Computed values

Calculations on Mg2HgZnS4 (I-42m) (element: Zn) with r2SCAN, harmonic yield a r2SCAN rms vibrational amplitude of Zn per Cartesian direction at 298 K of 0.113 Å.